Nb1 O12 Sc2 Sr4 Ta1 in I4/mmm | optB86b-vdW (remark: doubtful: it includes the strain energy of another functional's geometry) | mixing enthalpy with respect to P4/mmm Sr2ScTaO6 and P4/mmm Sr2ScNbO6 0.040 meV atom⁻¹